Relaxed structures from a DFT study of a C vacancy near the interface of SiO2 on 4H-SiC(1-100)

They can include metastable forms and reference structures, such as a clean host or a free molecule. Learned potentials proposed many of the starting structures, and made any amorphous part.

A periodic cell (C159H8O138Si224, charge -2), relaxed in HSE06:
529
Lattice="12.3112 10.0772 0 -12.3112 10.0772 0 -0.1149 0.7693 25.09" pbc="T T T"
C 4.588 7.233 0.15
O -3.376 12.13 0.071
Si -4.682 5.183 0.221
Si 4.514 5.315 0.168
C -4.544 7.084 0.241
C 7.762 7.087 0.205
C -7.687 7.21 0.185
H -9.261 10.037 0.208
H 3.033 10.045 0.195
Si -4.689 15.25 0.206
Si 4.54 15.377 0.196
Si 1.468 5.308 0.329
C 1.481 7.2 0.255
Si 1.489 15.383 0.337
C 1.506 17.273 0.26
Si -1.567 5.159 0.379
C -1.572 7.046 0.403
Si -1.55 15.242 0.353
C -1.55 17.137 0.366
C -6.28 14.737 1.036
Si 3.009 2.794 1.125
Si -6.132 7.793 1.111
Si 3.052 7.778 1.142
Si 6.16 7.779 1.059
Si 3.047 12.872 1.139
C -3.129 14.688 1.117
C 6.081 14.659 1.073
Si -3.126 2.701 1.248
Si -0.026 2.656 1.179
C -3.158 4.543 1.154
C -0.018 4.542 1.19
C 3.021 4.694 1.181
Si -9.241 7.771 1.158
Si -0.035 7.772 1.211
Si 9.222 7.757 1.208
C -9.264 9.633 1.229
C -0.075 9.646 1.226
C 3.043 9.644 1.218
C 6.17 9.666 1.172
C 9.196 9.659 1.196
Si 0.014 12.738 1.184
Si 6.106 12.777 1.159
C 0.003 14.627 1.186
C 3.048 14.765 1.198
Si -0.022 17.847 1.196
C -0.072 19.725 1.214
Si -3.098 7.764 1.256
C -3.117 9.628 1.284
C -6.132 9.657 1.257
Si -6.225 12.862 1.34
Si -3.114 12.865 1.521
C 1.509 2.095 2.038
Si 4.597 10.286 2.036
C -7.84 12.183 2.017
C 1.563 12.175 2.046
C 4.565 12.184 2.018
C -1.573 2.082 2.089
Si -10.807 10.28 2.059
Si -7.715 10.297 2.061
Si -1.582 10.273 2.144
Si 1.501 10.284 2.061
Si 7.668 10.268 2.104
Si 10.725 10.266 2.112
C -1.473 12.152 2.101
C 7.638 12.164 2.085
Si -4.633 10.284 2.264
Si -6.198 5.212 2.897
Si -3.126 5.202 2.942
Si 3.052 5.25 2.949
Si 6.124 5.227 2.868
C -6.158 7.097 2.891
C 3.055 7.142 2.925
C 6.142 7.14 2.856
Si -3.146 15.297 2.915
C 3.059 17.212 2.939
Si -0.025 5.2 2.963
C -3.098 7.08 2.989
C -0.022 7.097 2.962
Si -0.032 15.275 2.959
Si 3.049 15.328 2.964
C -3.093 17.204 2.957
C -0.021 17.181 2.952
Si -4.641 12.656 3.273
Si -1.565 2.698 3.848
Si 1.519 2.705 3.821
C -4.664 4.58 3.823
C -1.577 4.58 3.833
C 1.515 4.595 3.847
C 4.587 4.598 3.797
Si -7.701 7.75 3.802
Si 1.517 7.747 3.832
Si 7.666 7.729 3.81
Si 4.608 7.754 3.783
C -10.808 9.634 3.835
C -7.718 9.626 3.831
C 1.505 9.635 3.837
C 4.596 9.645 3.815
Si -7.724 12.771 3.793
Si 1.52 12.783 3.828
Si 4.576 12.783 3.81
Si 7.656 12.776 3.844
C -4.673 14.672 3.751
C -1.584 14.662 3.815
C 4.588 14.67 3.821
Si -1.561 17.81 3.84
Si 1.517 17.824 3.832
Si -4.642 7.694 3.862
Si -1.56 7.726 3.859
C -1.564 9.602 3.887
C 7.671 9.624 3.856
C 10.742 9.623 3.866
Si -1.577 12.757 3.857
C 1.516 14.673 3.851
C -4.636 9.519 3.956
C -6.159 12.127 4.589
Si -0.025 0.182 4.728
C -0.026 2.078 4.717
Si -9.255 10.26 4.707
Si -6.171 10.258 4.713
Si -0.03 10.261 4.736
Si 3.05 10.261 4.705
Si 6.128 10.258 4.712
Si 9.206 10.253 4.738
C -3.105 12.114 4.685
C 9.204 12.149 4.728
C -9.271 12.155 4.705
C -0.007 12.156 4.725
C 3.053 12.155 4.71
C 6.116 12.151 4.701
Si -3.107 10.256 4.757
Si -4.65 15.259 5.518
Si -4.649 5.202 5.609
Si -1.57 5.215 5.607
Si 1.512 5.22 5.616
Si 4.598 5.214 5.564
C -7.711 7.112 5.59
C -4.639 7.071 5.635
C -1.56 7.1 5.63
C 1.514 7.115 5.615
C 4.6 7.117 5.571
C 7.671 7.101 5.583
Si -1.579 15.288 5.583
Si 1.505 15.297 5.62
Si 4.591 15.296 5.593
C -1.561 17.185 5.612
C 1.514 17.192 5.616
Si -6.149 12.757 6.358
Si -3.112 12.755 6.419
C -6.183 14.651 6.435
Si -0.029 2.699 6.484
C -3.099 4.575 6.495
C -0.037 4.587 6.503
C 3.058 4.59 6.49
Si -6.173 7.734 6.483
Si -3.101 7.729 6.505
Si -0.028 7.736 6.508
Si 3.064 7.733 6.478
Si 6.142 7.728 6.46
C -9.264 9.622 6.488
C -6.181 9.616 6.497
C -3.088 9.607 6.529
C -0.024 9.621 6.511
C 3.05 9.623 6.484
C 6.134 9.621 6.482
C 9.215 9.62 6.506
Si -9.258 12.774 6.461
Si -0.035 12.774 6.484
Si 3.043 12.775 6.475
Si 6.124 12.768 6.464
Si 9.214 12.769 6.497
C 6.118 14.65 6.478
C -3.109 14.655 6.459
C -0.042 14.667 6.498
C 3.053 14.665 6.502
Si -3.107 17.803 6.479
Si -0.031 17.81 6.5
Si 3.061 17.813 6.486
C -0.028 19.7 6.502
Si -7.715 10.254 7.346
C -7.699 12.148 7.29
C -4.643 12.142 7.326
C 4.589 12.143 7.331
C -1.556 2.076 7.399
C 1.502 2.071 7.356
Si 4.592 10.248 7.35
Si -10.801 10.255 7.372
Si -4.635 10.253 7.362
Si -1.56 10.261 7.396
Si 1.509 10.255 7.375
Si 7.673 10.251 7.366
Si 10.753 10.254 7.392
C 1.501 12.149 7.363
C 7.666 12.144 7.356
C -1.563 12.157 7.388
C 6.147 7.102 8.234
Si -6.181 15.281 8.197
Si -3.105 15.286 8.23
Si 6.123 15.292 8.237
Si -3.099 5.217 8.266
Si -0.046 5.217 8.28
Si 3.059 5.213 8.268
C -6.167 7.104 8.257
C -3.096 7.105 8.284
C -0.034 7.109 8.295
C 3.064 7.109 8.269
Si -0.052 15.293 8.272
Si 3.053 15.292 8.282
C -3.099 17.184 8.26
C -0.037 17.187 8.289
C 3.062 17.186 8.276
Si -7.703 12.771 9.041
Si 1.492 2.689 9.116
C -4.654 4.583 9.099
C 1.494 4.579 9.145
C 4.615 4.584 9.148
Si -7.688 7.726 9.141
Si 1.517 7.735 9.149
Si 4.627 7.719 9.13
Si 7.677 7.733 9.136
C -7.715 9.608 9.12
C -4.627 9.623 9.144
C 4.599 9.605 9.118
C 7.683 9.621 9.14
Si -4.645 12.772 9.082
Si 1.487 12.766 9.122
Si 4.594 12.772 9.076
Si 7.665 12.774 9.117
C -4.653 14.66 9.076
C 1.488 14.657 9.148
Si 1.513 17.812 9.149
Si -1.555 2.703 9.181
C -1.579 4.594 9.214
Si -4.634 7.74 9.151
Si -1.578 7.741 9.185
C -10.81 9.621 9.155
C -1.548 9.629 9.181
C 1.505 9.621 9.158
C 10.758 9.627 9.174
Si -1.562 12.78 9.163
C -1.586 14.674 9.2
C 4.608 14.661 9.17
Si -1.583 17.813 9.173
C -9.248 12.116 9.891
C -6.196 12.138 9.936
C 3.054 12.114 9.909
Si -9.248 10.22 9.997
Si 3.064 10.217 10.001
Si -6.179 10.257 9.979
Si -3.092 10.267 10.035
Si 6.131 10.254 9.982
Si 9.218 10.264 10.036
C -3.117 12.148 10.003
C 6.111 12.137 9.953
C 9.198 12.147 10.016
C -0.009 2.088 10.102
Si -0.021 10.263 10.08
C -0.015 12.167 10.102
Si -0.021 20.338 10.077
Si -4.661 5.227 10.838
Si -4.661 15.3 10.816
Si 1.485 5.227 10.905
C -7.645 7.106 10.932
C -4.629 7.126 10.939
C 1.521 7.118 10.929
C 4.669 7.104 10.92
C 7.682 7.124 10.925
Si 1.479 15.305 10.908
C 1.517 17.195 10.93
Si -1.592 5.249 11.014
Si 4.653 5.21 10.954
C -1.598 7.143 10.997
Si -1.598 15.324 10.999
Si 4.648 15.29 10.973
C -1.602 17.219 10.986
Si -9.269 12.768 11.584
Si 3.035 12.769 11.599
C 3.038 4.579 11.724
Si -6.239 12.746 11.68
Si 6.069 12.746 11.699
C 3.032 14.658 11.735
C -3.19 4.558 11.778
Si 3.114 7.687 11.761
Si -6.134 7.801 11.826
Si -0.027 7.755 11.804
Si 6.178 7.796 11.816
C -9.235 9.562 11.785
C 3.078 9.56 11.787
C -6.171 9.674 11.75
C -3.088 9.691 11.832
C 6.14 9.671 11.75
C 9.223 9.688 11.829
Si -3.104 12.757 11.767
Si 9.211 12.756 11.781
C -6.102 14.618 11.831
C -3.194 14.635 11.764
C 6.208 14.618 11.848
Si -0.033 17.829 11.8
Si 3.109 17.766 11.767
Si -0.009 2.744 11.91
C -0.043 4.64 11.921
Si -3.136 7.815 11.869
C -0.016 9.619 11.882
Si -0.015 12.822 11.909
C -0.051 14.718 11.918
Si -3.139 17.887 11.861
C -0.018 19.694 11.879
C 1.621 2.045 12.634
Si -7.717 10.276 12.632
Si 4.595 10.274 12.637
C 1.614 12.123 12.642
C -7.791 12.164 12.568
C -4.707 12.196 12.615
C 4.516 12.164 12.581
C 7.605 12.194 12.624
C -1.573 2.081 12.702
Si -10.739 10.216 12.675
Si 1.573 10.218 12.676
Si -4.661 10.332 12.652
Si 7.65 10.328 12.653
C -1.579 12.161 12.697
Si -1.549 10.29 12.781
Si 10.763 10.286 12.779
O -3.615 4.935 13.133
O -3.618 15.016 13.118
O 3.285 6.915 13.216
O 3.273 16.996 13.223
O -0.067 7.094 13.306
O -0.082 17.171 13.303
Si 2.99 5.326 13.424
O 6.386 7.505 13.45
Si 2.98 15.406 13.433
O -5.926 7.51 13.459
O -3.341 7.569 13.505
Si -5.159 14.519 13.489
Si 7.155 14.515 13.503
O -3.342 17.643 13.496
Si 0.087 5.499 13.602
Si 0.075 15.576 13.601
H -1.64 2.471 13.726
H -1.652 12.555 13.72
O 2.129 2.518 13.915
O 2.121 12.596 13.925
O -4.997 12.91 13.853
O 7.318 12.905 13.864
H -7.68 9.833 14.041
H 4.636 9.827 14.044
Si -8.543 12.852 14.095
Si 3.759 12.854 14.108
O 1.569 5.238 14.175
O -10.581 9.716 14.211
O -4.701 9.736 14.173
O 1.734 9.722 14.212
O 7.61 9.73 14.171
O 1.556 15.318 14.178
O 4.002 4.399 14.303
Si -4.654 8.111 14.324
Si 7.657 8.104 14.318
O 3.992 14.478 14.313
O -1.486 9.844 14.363
O 10.821 9.836 14.359
O -5.679 5.112 14.84
O -0.915 5.09 14.802
O -5.682 15.194 14.827
O -0.919 15.166 14.808
O -8.116 12.171 15.471
O 4.189 12.172 15.482
O 2.794 7.753 15.741
Si 1.767 9.014 15.656
Si 1.764 19.089 15.658
O 2.789 17.826 15.754
O -4.652 7.848 15.922
O 7.656 7.844 15.916
Si -1.121 9.435 15.889
Si -1.125 19.507 15.887
O 0.241 8.548 15.961
O 0.238 18.623 15.962
Si -0.97 4.693 16.366
O -7.232 6.421 16.445
O 5.08 6.422 16.446
Si -0.966 14.772 16.373
Si -6.201 15.249 16.35
Si 6.109 15.247 16.361
O -1.291 3.11 16.458
O -1.288 13.189 16.47
O -2.349 8.699 16.607
O -2.355 18.776 16.606
O -10.017 10.111 16.737
O 2.295 10.111 16.737
Si -8.315 7.54 16.829
Si 3.991 7.537 16.825
O -0.795 10.716 16.799
O 11.513 10.714 16.791
Si -8.11 12.929 16.899
Si 4.201 12.927 16.911
O -6.826 13.88 16.941
O 5.488 13.876 16.95
O 2.955 3.86 17.098
O 0.454 4.936 17.136
O -2.179 5.462 17.092
O -7.676 9.039 17.073
O 4.631 9.034 17.082
O 2.961 13.941 17.114
O 0.459 15.015 17.143
O -2.172 15.546 17.097
O -4.881 5.284 17.232
Si -3.801 8.375 17.235
Si 8.502 8.374 17.232
O -4.874 15.355 17.215
Si -0.617 2.049 17.473
Si -0.61 12.127 17.482
O 0.932 2.436 17.717
Si -8.707 10.163 17.701
Si 3.601 10.16 17.706
O 0.94 12.515 17.721
Si 1.534 3.936 17.841
O -8.115 11.659 17.909
O 4.195 11.655 17.918
Si 1.537 14.015 17.852
Si -3.516 5.548 17.999
O -4.52 9.659 17.97
O 7.78 9.657 17.967
Si -3.516 15.625 17.994
O 3.258 7.122 18.213
O 3.288 17.202 18.229
O -3.639 7.155 18.325
O -3.648 17.232 18.321
O -1.282 2.155 18.931
O -1.266 12.234 18.943
O -3.447 4.384 19.14
O -3.447 14.461 19.134
O -9.103 9.621 19.173
O 3.195 9.614 19.175
O 1.806 4.348 19.374
O 1.808 14.425 19.387
Si -4.297 10.231 19.511
Si 8.006 10.227 19.508
Si -8.966 8.048 19.563
Si 3.332 8.037 19.552
O 9.576 9.814 19.642
O -2.731 9.815 19.656
O -4.428 11.892 19.782
O 7.876 11.891 19.788
O 4.811 7.792 20.137
O -7.503 7.809 20.184
Si -3.77 13.362 20.316
Si 8.54 13.362 20.321
O -0.621 8.212 20.377
O 2.074 17.738 20.447
O -0.619 18.276 20.383
Si -1.045 2.194 20.533
O 2.073 7.651 20.456
O -5.31 9.348 20.469
O 6.989 9.346 20.467
Si -1.038 12.281 20.547
Si -1.65 9.416 20.786
Si -1.654 19.483 20.771
Si 1.196 4.373 20.873
Si 1.212 14.45 20.892
O 0.18 3.124 21.004
O 0.388 5.777 21.036
O 0.189 13.206 21.024
O -2.42 2.831 21.088
Si 0.609 7.383 21.08
Si -6.214 8.12 21.106
Si 6.085 8.102 21.08
O -0.797 10.769 21.075
O 11.514 10.758 21.056
O -2.416 12.923 21.087
O 0.411 15.856 21.062
Si 0.621 17.465 21.088
O -5.402 6.724 21.289
O 6.912 6.717 21.263
O -4.546 14.302 21.42
O 7.779 14.312 21.433
O 2.413 4.181 21.949
O -2.635 9.019 21.991
O 9.66 9.001 21.96
O 2.439 14.251 21.96
Si -4.517 5.692 22.192
Si -4.527 15.758 22.178
O -3.084 16.534 22.343
O -3.082 6.478 22.364
O 5.434 8.4 22.516
O 0.632 7.91 22.589
O -6.823 8.452 22.55
O 0.665 18.006 22.59
Si -2.948 7.933 23.114
O 2.899 9.053 23.148
Si -2.946 17.987 23.086
O -9.355 9.032 23.166
Si 2.717 4.54 23.505
Si 2.754 14.609 23.515
Si 4.442 8.983 23.632
O -4.986 5.488 23.738
O 4.056 5.462 23.745
Si 1.374 8.827 23.677
Si -7.819 9.004 23.679
O -11.552 10.321 23.708
O 0.674 10.309 23.698
O -5.001 15.568 23.717
Si 1.428 18.9 23.682
O 4.966 10.536 23.75
O -7.336 10.562 23.849
O 4.103 15.519 23.77
O 1.425 5.442 23.915
O -4.324 8.244 23.95
O 7.993 8.255 23.918
O 7.648 10.994 23.881
O 10.49 10.959 23.915
O 1.471 15.519 23.923
O -4.678 10.993 23.959
O -1.891 11.095 24.007
H -1.573 15.605 24.029
H -1.639 5.523 24.054
O -1.677 8.159 24.093
O -1.666 18.22 24.051
Si -0.334 1.048 24.594
O 2.832 3.288 24.561
Si -0.369 11.152 24.618
Si 6.175 11.214 24.578
Si 9.069 11.293 24.63
O 2.879 13.359 24.578
Si -6.127 11.249 24.698
O -0.109 2.666 24.786
Si -3.309 11.329 24.783
O -0.051 12.755 24.788
O 5.971 12.822 24.766
O 9.08 12.914 24.836
O -6.283 12.844 24.944
